Pt2ZnSi2 (space group #12) by DFT-r2SCAN => shear modulus 64.5 GPa, Young's modulus 171 GPa, Poisson ratio 0.32, density 10.6 g/cm³, hydrostatic bulk modulus 157 GPa, universal anisotropy index 0.87
AgCu6VMo5O24 (space group #1) by DFT-r2SCAN => electron effective mass 44.00 m_e
RbPaBi2 (space group #166) by r²SCAN+rVV10 => formation energy -0.38 eV/atom
Sr2MgCu2Zn (space group #72) by DFT-r2SCAN => mean Bader charge (Sr) 1.23 e, mean Bader charge (Mg) 1.30 e, mean Bader charge (Cu) -1.69 e, mean Bader charge (Zn) -0.38 e
Pt3Cu2In (space group #65) by DFT-r2SCAN => permittivity at 633 nm (ε1) -4.5, permittivity at 633 nm (ε2) 18
Y2Ru2In3 (space group C2/m) by DFT-r2SCAN => interband ε2 (0.5 eV) 58, interband ε2 (0.75 eV) 43, interband ε2 (1 eV) 35, interband ε2 (1.25 eV) 27, interband ε2 (1.5 eV) 21, interband ε2 (2 eV) 15
K2CrOF5 (space group #63) by r²SCAN+SOC => orbital moments (spins along a, Cr) -0.013 μB, orbital moments (spins along c, Cr) -0.013 μB
BaGaIO6 (space group #149) by r²SCAN+SOC => valence spin splitting 29 meV, conduction spin splitting 0.00 meV
La2Pd6AuB (space group #12) by DFT-r2SCAN => states at the Fermi level per eV per atom of its element (La 5d) 0.36, states at the Fermi level per eV per atom of its element (La 4f) 0.042, states at the Fermi level per eV per atom of its element (Pd 4d) 0.096, states at the Fermi level per eV per atom of its element (Au 5d) 0.064, states at the Fermi level per eV per atom of its element (B 2p) 0.33
Cs2HfI2Br4 (space group #139) by r²SCAN+rVV10 => electron density of states mass 4.8 m_e, effective density of conduction states at 300 K 2.6e+20 per cm³, distance to the next conduction band 0.00 eV, hole mass 1.3 m_e, hole density of states mass 2.8 m_e, effective density of valence states at 300 K 1.2e+20 per cm³
Mn3Cr2V(PO4)6 (space group #1) by DFT-HSE06 => theoretical band gap 1.44 eV
CsNaIn2I8 (space group #147) by r²SCAN+rVV10 => volume 43.5 Å³/atom
MgTa4Ru5 (space group #123) by DFT-r2SCAN => elastic constant (C11) 284 GPa, elastic constant (C12) 195 GPa, elastic constant (C13) 159 GPa, elastic constant (C33) 300 GPa, elastic constant (C44) 91.1 GPa, elastic constant (C66) 106 GPa
BaHg2(BO3)2 (space group #2) by DFT-r2SCAN => energy above hull 80 meV/atom, cohesive energy 4.86 eV/atom, density 6.71 g/cm³, formation energy with spin-orbit coupling -1.913 eV/atom
Pd3PtAg4 (space group #71) by DFT-r2SCAN => electrons per atom (filled shells, Pd 4d) 9.4, band centre from the Fermi level (filled shells, Pd 4d) -2.21 eV, electrons per atom (filled shells, Pt 5d) 9.1, band centre from the Fermi level (filled shells, Pt 5d) -2.50 eV, electrons per atom (filled shells, Ag 4d) 9.9, band centre from the Fermi level (filled shells, Ag 4d) -4.44 eV
Zr2Co3Sn (space group #194) by DFT-r2SCAN => mean interband ε2 from 800 to 2500 nm 50
Mn4GaSnC2 (space group #187) by DFT-r2SCAN => field gradient Vzz (C) 0.46 ×10²¹ V/m², field gradient's asymmetry (C) 0.00
Fr2RbSbBr6 (space group Fm-3m) by r²SCAN+SOC => valence spin splitting 0.00 meV, valence spin splitting coefficient α 0.00 eV Å, conduction spin splitting 0.00 meV, conduction spin splitting coefficient α 0.00 eV Å
NaSi2N3 (space group Cmc21) by r²SCAN shifted to the HSE06 gap => refractive index at 589 nm (along a) 1.99, refractive index at 589 nm (along b) 1.93, refractive index at 589 nm (along c) 1.95
Ba2HfZrN4 (space group #99) by DFT-r2SCAN => field gradient Vzz (Hf) 8.57 ×10²¹ V/m², field gradient's asymmetry (Hf) 0.00, quadrupole coupling size (Hf) 698 MHz, highest NQR line (Hf) 150 MHz, field gradient Vzz (Zr) 2.50 ×10²¹ V/m², field gradient's asymmetry (Zr) 0.00
WCoPt6 (space group C2/m) by r²SCAN+SOC => magnetic anisotropy constant 2.03 MJ/m³, magnetic anisotropy energy 1.5 meV per magnetic atom, magnetic anisotropy field 22 T, magnetic hardness parameter 6.81, bound on the energy product 11 kJ/m³, spin magnetisation 0.23 T
Li3LuSb2 (space group #164) by DFT-r2SCAN => mean Bader basin volume (Li) 3.8 Å³, mean Bader basin volume (Lu) 16.9 Å³, mean Bader basin volume (Sb) 47.9 Å³
ScMg2Pt3 (space group #123) by DFT-r2SCAN => nearest neighbours (Mg–Pt) 2.74 Å, nearest neighbours (Sc–Pt) 2.79 Å
La2CoIrO6 (space group P21/c) by r²SCAN+U shifted to the HSE06 gap => refractive index at long wavelengths 2.60, electronic permittivity 6.76, refractive index at 589 nm 1.79, birefringence at long wavelengths 0.207, birefringence at 589 nm 0.841, onset of direct absorption at 1 per μm 1.46 eV